CCSD(T)//PBE0-D3(BJ) gives the gas-phase reaction Ta(NtBu)H(NEt2)2 → Ta(NtBu)(NEt2) + HNEt2 (remark: not checked against measurements) an enthalpy of reaction at 298 K of 322.1 kJ/mol.
PW6B95-D3(BJ)//ωB97X-D3(BJ) gives the gas-phase reaction CoCp(CO)2 + Si(CH3)(OSiH3)3 → Co(CH3)(CO)2 + Si(OSiH3)3(cyclo[CHCHCHCHCH]) (second reactant: a molecular model of a methyl; surface modeled: a low-k organosilicate) (remark: not checked against measurements) a ΔH_rxn at 298 K of 217.1 kJ/mol.
r2SCAN-D4//PBE0-D3(BJ) predicts that the gas-phase reaction SiH3OH → SiH2O + H2 (remark: not checked against measurements) has an enthalpy of reaction at 298 K of 185.3 kJ/mol.
PBE0-D3(BJ) predicts that the gas-phase reaction Cu(hfac)(vtms) + NH3 → Cu(NH2)(vtms) + Hhfac (hfac: hexafluoroacetylacetonato, vtms: vinyltrimethylsilane) (remark: not checked against measurements) has an enthalpy of reaction at 298 K of 144.2 kJ/mol and a reaction entropy change at 298 K, 1 bar of 51 J/(mol K).
r2SCAN+rVV10//PBE0-D3(BJ) gives the gas-phase reaction AlH2(MeCp) → AlH2 + MeCp (remark: not checked against measurements) an enthalpy of reaction at 298 K of 320.5 kJ/mol.
PBE0-D3(BJ) gives the gas-phase reaction CH2CHCHO → CH2CHCO + H an enthalpy of reaction at 298 K of 349.8 kJ/mol and a ΔS at 298 K and 1 bar of 122 J/(mol K).
PW6B95-D3(BJ)//ωB97X-D3(BJ) gives the insertion channel of the gas-phase SiF2 + NbCl5 reaction leading to Nb(SiClF2)Cl4 (remark: the same calculation in ωB97M-V missed its lab check on transition metals' reaction enthalpies) a ΔH_rxn at 298 K of -134.6 kJ/mol.
CCSD(T)//PBE0-D3(BJ) predicts that the gas-phase reaction N2 → 2 N (remark: not checked against measurements) has an enthalpy of reaction at 298 K of 920.9 kJ/mol.
r2SCAN-D4//PBE0-D3(BJ) gives the gas-phase reaction Ge(NMe2)4 + NH3 → Ge(NH2)(NMe2)3 + HNMe2 (remark: not checked against measurements) an enthalpy of reaction at 298 K of 2.7 kJ/mol.
PW6B95-D3(BJ)//ωB97X-D3(BJ) gives the gas-phase oxidative addition Ir(C2H4)Cp + Si2H6 → Ir(C2H4)(SiH3)2Cp (remark: the same calculation in ωB97M-V missed its lab check on transition metals' reaction enthalpies) a ΔH_rxn at 298 K of -280.1 kJ/mol.
ωB97M(2)//PBE0-D3(BJ) predicts that the gas-phase reaction InF3 + H2S → InF2(SH) + HF (remark: not checked against measurements) has an enthalpy of reaction at 298 K of -47.7 kJ/mol.
ωB97M-V//PBE0-D3(BJ) predicts that the gas-phase reaction Pt(MeCp)Me3 + H2 → Pt(MeCp)HMe2 + CH4 (remark: not checked against measurements) has an enthalpy of reaction at 298 K of -73.3 kJ/mol, a ΔG_r at 298 K and 1 bar of -80 kJ/mol, a ΔG_r at 500 K and 1 bar of -84 kJ/mol and a ΔG_r at 700 K and 1 bar of -86 kJ/mol.